Computed values

Experiment gives SiC (P63mc) a band gap of 3.0 eV (6H, indirect). According to HSE06, moissanite-6H (carborundum) has a computed bandgap energy of 2.91 eV.

At the r²SCAN level, the (4 1 1) surface of intermetallic In<sub>4</sub>Bi<sub>3</sub> (I-43d) shows a surface energy of 0.35 J m⁻².

According to revTPSS, niobium zinc antimonide (Nb<sub>12</sub>ZnSb<sub>3</sub>) (Fm-3) has a volume per atom of 17.9 Å3/atom.

According to a model fitted to full electron-phonon transport (PBEsol, on bands fitted to HSE06's, with spin-orbit coupling), B1 calcium polonide (carriers: holes) has a highest direction-averaged hole power factor (PF), modeled by a fit to full matrix elements of 7.0 μW/(cm K²).

According to r2SCAN+rVV10, intermetallic RuRh<sub>3</sub>In<sub>4</sub> (P4/mmm) has a D<sub>calc</sub> of 11.13 g/cm3, a decomposition energy (negative if stable) of 7 meV per atom, an E<sub>coh</sub> of 4.78 eV/atom and a DOS at the Fermi level of 0.17 per eV per atom.

At the r2SCAN+rVV10 level, half-Heusler ZrNiGe (F-43m) shows an elastic shear modulus of 90 GPa and an elastic modulus (E) of 226 GPa.

According to Boltzmann equation in the hybrid HSE06, neodymium chromium boride (NdCrB<sub>4</sub>) (Cmmm) (temperature: 300) has an average phonon linewidth as a percentage of frequency at 300 K from a BTE calculation at the HSE06 level of 0.38 % and a relative coherence contribution to the lattice thermal conductivity at 300 K (BTE, HSE06) of 0.48 %.

At the r²SCAN level, the (01-11) surface of lithium yttrium arsenide (Li<sub>3</sub>YAs<sub>2</sub>) (P-3m1) shows a surface energy of 0.68 J m⁻².

According to r²SCAN, the (101) surface of Pd2GeAs (Pmn21) has a surface energy of 0.72 J m⁻².

According to r2SCAN, with independent particles, SrGe<sub>3</sub>Si<sub>4</sub> (R-3m) has an optical constant k of the film at 365 nm of 2.35 and a film n at 365 nm of 4.34.

According to r²SCAN, intermetallic Au<sub>2</sub>Be (Pnnm) has a bulk elastic modulus of 130 GPa.

At the r²SCAN level, lithium gold tantalum telluride (Li<sub>2</sub>AuTaTe<sub>4</sub>) (P-42m) shows a net magnetization of 0.00 μB/atom.

Experimentally, SiP (Cmc21) has a formation enthalpy of -62 kJ/mol (298 K, relative to white phosphorus). According to r2SCAN+rVV10, silicon monophosphide (P6<sub>3</sub>/mmc) has an E<sub>form</sub> of -0.17 eV/atom.

According to r²SCAN, calcium magnesium zinc oxide (CaMgZn<sub>2</sub>O<sub>4</sub>) (Pmn2<sub>1</sub>) has an elastic shear modulus of 33 GPa and an elastic modulus (E) of 92 GPa.

At the r²SCAN level, gadolinium scandium ruthenium boride (GdScRuB<sub>6</sub>) (Pbam) shows an elastic shear modulus of 209 GPa and an elastic modulus (E) of 476 GPa.

According to HSE06, CsHg<sub>3</sub>Cd<sub>3</sub>GeAs<sub>3</sub>Se<sub>12</sub> (R3) has a computed smallest direct band-gap energy E<sub>g</sub>,dir of 2.47 eV.

At the r²SCAN level, intermetallic Li<sub>4</sub>La<sub>3</sub>Pt<sub>4</sub> (Immm) shows a volume per atom of 20.4 Å3/atom.

According to r²SCAN, SmAl2C2 (P-3m1) has a bulk elastic modulus of 155 GPa.

At the r²SCAN level, yttrium scandium selenide (YScSe<sub>2</sub>) (R3m) shows a volume per atom of 22.3 Å3/atom.

At the r²SCAN level, intermetallic VAg<sub>4</sub>Au<sub>4</sub> (I4/mmm) shows a computed bandgap energy of 0.00 eV.

According to r2SCAN+rVV10, the (10-15) surface of zinc molybdenum nitride (ZnMoN<sub>2</sub>) (P6<sub>3</sub>mc) has a surface energy of 2.52 J m⁻².

According to strained cells' levels (r2SCAN, without spin-orbit coupling), Ga2O3 (Ia-3) (temperature: 300, bands: hse06, carriers: electrons, doping: 19) has a deformation potential Ξ of the conduction band of 8.5 eV.

According to a fit to the RPA's screening (on r2SCAN's bands), hexagonal YGaO<sub>3</sub> (P6<sub>3</sub>cm) has a range-separation parameter of 1.43 Å⁻¹.

At the Boltzmann equation in r2SCAN+U level, CuBe2AlO4 (P-3m1) (temperature: 300) shows an average lattice thermal conductivity at 300 K (r2SCAN+U) of 86.9 W/m·K, a r2SCAN+U BTE phonon thermal conductivity κ<sub>ph</sub> in the direction of poorest heat conduction at 300 K of 54.95 W/m·K, a lattice thermal conductivity anisotropy κ<sub>max</sub>/κ<sub>min</sub> at 300 K (r2SCAN+U, BTE) of 1.87, a mean fractional linewidth ⟨Γ/ω⟩ at T = 300 K from the r2SCAN+U phonon Boltzmann equation of 0.63 % and a relative contribution of phonon coherences to the lattice thermal conductivity at 300 K (BTE, r2SCAN+U) of 0.34 %.

According to r²SCAN, Ta<sub>10</sub>Ga<sub>5</sub>GeC<sub>2</sub> (Amm2) has a net magnetization of 0.00 μB/atom.

At the r2SCAN+rVV10 level, neodymium diselenide (P2<sub>1</sub>/c) shows a bulk elastic modulus of 74 GPa.

At the r2SCAN+rVV10 level, the (0 0 1) surface of cesium cadmium telluride (Cs<sub>2</sub>Cd<sub>3</sub>Te<sub>4</sub>) (Ibam) (remark: may be polar) shows a surface energy of 0.70 J m⁻².

At the r²SCAN level, lithium aluminum tantalum oxide (LiAlTa<sub>2</sub>O<sub>5</sub>) (P-6c2) shows an E<sub>form</sub> of -2.51 eV/atom.

At the r²SCAN level, intermetallic DyMg<sub>2</sub>Rh<sub>3</sub> (P4/mmm) shows a bulk elastic modulus of 123 GPa.

At the Boltzmann equation in the hybrid HSE06, with Ge's mass set to 28.1 level, SnGe<sub>2</sub>N<sub>2</sub> (Cmc2<sub>1</sub>) (temperature: 300, mass of: Ge, mass: 28.1) shows a relative coherence contribution to the lattice thermal conductivity at 300 K (BTE, HSE06, mass of one element modified) of 0.00 %, a Γ<sub>4ph</sub>/Γ<sub>total</sub> of heat-carrying modes (300 K, BTE, HSE06, modified mass for one element) of 5.0 %, a phonon mean free path at 50% cumulative lattice thermal conductivity at 300 K (BTE, HSE06, one element's mass changed) of 312.5 nm, a lattice thermal conductivity along the a axis at 300 K from the Boltzmann transport equation using HSE06, with the mass of one element altered of 22.23 W/m·K, a b-axis lattice thermal conductivity κ<sub>lat</sub> at 300 K with mass substitution on one element (HSE06, phonon BTE) of 25.64 W/m·K and a c-axis κ<sub>L</sub> at 300 K (HSE06, phonon BTE, one element's mass modified) of 37.89 W/m·K.

According to Boltzmann equation in r2SCAN+rVV10, potassium tin antimonide (KSnSb) (P6<sub>3</sub>mc) has a relative coherence contribution to the lattice thermal conductivity at 300 K (BTE, r2SCAN) of 2.86 %, a ratio of largest to smallest principal lattice thermal conductivity at 300 K from the phonon Boltzmann equation at the r²SCAN level of 1.70, a lowest principal lattice thermal conductivity at 300 K from the phonon Boltzmann equation with r2SCAN force constants of 1.61 W/m·K, a r2SCAN Boltzmann-equation mean phonon linewidth relative to frequency at 300 K of 2.19 % and a direction-averaged lattice thermal conductivity κ<sub>L</sub> at 300 K from dispersion-corrected r2SCAN of 2.36 W/m·K.

At the r²SCAN level, Cd<sub>2</sub>PCl (I-42d) shows an E<sub>form</sub> of -0.59 eV/atom.